Calculated properties

DFT (r2SCAN) gives recoil-free γ-ray resonance absorption by iridium-193 in BaRhIrGa2 [P4/nmm] a quadrupole splitting ΔEQ of Ir of -1.60 mm/s, a main component Vzz of the EFG tensor at Ir of -10.4 ×10²¹ V/m² and an electric field gradient asymmetry η at the iridium nucleus of 0.00.
DFT (r2SCAN) gives recoil-free γ-ray resonance absorption by gold-197 in CrPd8Au2 [C2/m] a quadrupole splitting ΔEQ of Au of -0.11 mm/s, a main component Vzz of the EFG tensor at Au of -1.01 ×10²¹ V/m² and an electric field gradient asymmetry η at the gold nucleus of 0.59.
DFT (r2SCAN) predicts that the 193Ir Mössbauer spectrum of IrPt2B2 [C2/m] has a quadrupole splitting ΔEQ of Ir of -0.44 mm/s, a main component Vzz of the EFG tensor at Ir of -2.85 ×10²¹ V/m² and an electric field gradient asymmetry η at the iridium nucleus of 0.20.
DFT (r2SCAN) gives recoil-free γ-ray resonance absorption by iridium-193 in CaCoIrP2 [I-4m2] a quadrupole splitting ΔEQ of Ir of 0.10 mm/s, a main component Vzz of the EFG tensor at Ir of 0.61 ×10²¹ V/m² and an electric field gradient asymmetry η at the iridium nucleus of 0.35.
DFT (r2SCAN) predicts that recoil-free γ-ray resonance absorption by iridium-193 in Ni2IrCu2Zn2 [C2/m] has a quadrupole splitting ΔEQ of Ir of -1.45 mm/s, a main component Vzz of the EFG tensor at Ir of -9.38 ×10²¹ V/m² and an electric field gradient asymmetry η at the iridium nucleus of 0.12.
DFT (r2SCAN) predicts that recoil-free γ-ray resonance absorption by gold-197 in AuP2O6 [C2/c] has a quadrupole splitting ΔEQ of Au of 1.57 mm/s, a main component Vzz of the EFG tensor at Au of 14.7 ×10²¹ V/m² and an electric field gradient asymmetry η at the gold nucleus of 0.10.
r2SCAN+rVV10 gives the 197Au Mössbauer spectrum of Rb6AuI2Cl3 [C2/m] a quadrupole splitting ΔEQ of Au of 0.34 mm/s, a main component Vzz of the EFG tensor at Au of 3.12 ×10²¹ V/m² and an electric field gradient asymmetry η at the gold nucleus of 0.42.
DFT (r2SCAN) gives recoil-free γ-ray resonance absorption by gold-197 in MnPt2Au [P4/mmm] a quadrupole splitting ΔEQ of Au of -0.99 mm/s, a main component Vzz of the EFG tensor at Au of -9.33 ×10²¹ V/m² and an electric field gradient asymmetry η at the gold nucleus of 0.00.
DFT (r2SCAN) predicts that the 197Au Mössbauer spectrum of NbAuZn [I4mm] has a quadrupole splitting ΔEQ of Au of -0.82 mm/s, a main component Vzz of the EFG tensor at Au of -7.75 ×10²¹ V/m² and an electric field gradient asymmetry η at the gold nucleus of 0.00.
r2SCAN+rVV10 predicts that recoil-free γ-ray resonance absorption by gold-197 in La3AuN [Pnma] has a quadrupole splitting ΔEQ of Au of 0.81 mm/s, a main component Vzz of the EFG tensor at Au of 7.61 ×10²¹ V/m² and an electric field gradient asymmetry η at the gold nucleus of 0.13.
DFT (r2SCAN) gives recoil-free γ-ray resonance absorption by gold-197 in MgAuZn3 [P21/m] a quadrupole splitting ΔEQ of Au of -1.98 mm/s, a main component Vzz of the EFG tensor at Au of -18.5 ×10²¹ V/m² and an electric field gradient asymmetry η at the gold nucleus of 0.25.
r2SCAN+rVV10 gives the 197Au Mössbauer spectrum of K2Au2ThTe4 [C2/m] a quadrupole splitting ΔEQ of Au of 3.30 mm/s, a main component Vzz of the EFG tensor at Au of 30.9 ×10²¹ V/m² and an electric field gradient asymmetry η at the gold nucleus of 0.17.
DFT (r2SCAN) gives recoil-free γ-ray resonance absorption by iridium-193 in Mn6RuIr [P4/m] a quadrupole splitting ΔEQ of Ir of 0.16 mm/s, a main component Vzz of the EFG tensor at Ir of 1.06 ×10²¹ V/m² and an electric field gradient asymmetry η at the iridium nucleus of 0.00.
DFT (r2SCAN) gives recoil-free γ-ray resonance absorption by gold-197 in YAgAu2Zn2 [P-3m1] a quadrupole splitting ΔEQ of Au of 1.98 mm/s, a main component Vzz of the EFG tensor at Au of 18.7 ×10²¹ V/m² and an electric field gradient asymmetry η at the gold nucleus of 0.00.
DFT (r2SCAN) predicts that recoil-free γ-ray resonance absorption by iridium-193 in Ca2Ir3Ga [R-3m] has a quadrupole splitting ΔEQ of Ir of -4.11 mm/s, a main component Vzz of the EFG tensor at Ir of -26.3 ×10²¹ V/m² and an electric field gradient asymmetry η at the iridium nucleus of 0.27.
DFT (r2SCAN) gives recoil-free γ-ray resonance absorption by iridium-193 in IrSbSe [P21/c] a quadrupole splitting ΔEQ of Ir of 1.05 mm/s, a main component Vzz of the EFG tensor at Ir of 5.95 ×10²¹ V/m² and an electric field gradient asymmetry η at the iridium nucleus of 0.96.